First-principles data

1. aqueous species Cd(C4H5O6)(H2O)6⁺, capped trigonal prismatic, singlet, ligand bound by 1 carboxyl O, protonated at alcohol O ×2 and carboxyl O; ligand, in any protonation state: L-tartrate: ωB97M-V/SMD//B3LYP-D4 with no outer waters Wiberg bond index (WBI) for Cd–O(carboxyl) 0.12, smallest WBI between Cd and a coordinated water molecule 0.08, WBI_max(Cd–OH₂) 0.10